At the r²SCAN level, Pb3CdSSe3 (Cm) shows a wavenumber of the lowest-lying optical phonon at the Brillouin zone centre (negative if imaginary) of 43.57 cm^-1. According to GFN1-xTB (tight binding), B4P2AsSb (Amm2) has an average volume per atom of 13 Å3/atom. According to WC, Mg2AuInSe4 (Cm) has an average volume per atom of 27 Å3/atom. According to HSE, Al2AsBi (C222) has a calculated bandgap energy of 1.2 eV.